Within DFT-r2SCAN, LiPbF₃ (R3m) is found to have an energy of formation of -2.79 eV per atom.
Within DFT-r2SCAN, NaSi (C2/c) is found to have an energy of formation of -0.07 eV per atom.
Within r²SCAN+rVV10, Rb₂HfI₆ (Fm-3m) is found to have an energy of formation of -1.38 eV per atom.
Ba₂SnP₂ (Pnma) was studied in r²SCAN+rVV10, where its energy of formation equals -0.97 eV per atom.
Within r²SCAN+rVV10, BaGeH (Cmcm) is found to have an energy of formation of -0.60 eV per atom.
Within DFT-r2SCAN, Dy₂Ir₃Ge₅ (Ibam) is found to have an energy of formation of -0.79 eV per atom.
As₂O₃ (Cc) was studied in DFT-r2SCAN, where its energy of formation equals -1.24 eV per atom. In experiments on As2O3 (phase not stated), the formation enthalpy is -157 kcal/mol (298 K).
Within DFT-r2SCAN, Li₂SrMo₂N₄ (R-3m) is found to have an energy of formation of -0.78 eV per atom.
Within r²SCAN+rVV10, Sr₂Pb₂Ti₃O₁₀ (Fmm2) is found to have an energy of formation of -2.96 eV per atom.
Within r²SCAN+rVV10, CdZnSe₂ (P-4m2) is found to have an energy of formation of -0.55 eV per atom.
Within DFT-r2SCAN, Ir₇Al (Cmmm) is found to have an energy of formation of -0.22 eV per atom.
rock-salt TiC (Fm-3m) was studied in DFT-r2SCAN, where its energy of formation equals -0.98 eV per atom. Measurements on it find a formation enthalpy of -185 kJ/mol, or -0.959 eV/atom (NaCl type, 298 K).